Simulation summary

r2SCAN meta-GGA predicts that MgLa$_{2}$S$_{3}$ (P-3m1, No. 164) has a shear modulus of 39.4 GPa, a Young modulus of 101 GPa, a Poisson's ratio σ of 0.28, a volumetric mass density of 4.78 g/cm3, a bulk modulus of elasticity of 77.5 GPa and an elastic anisotropy (universal index) of 0.39.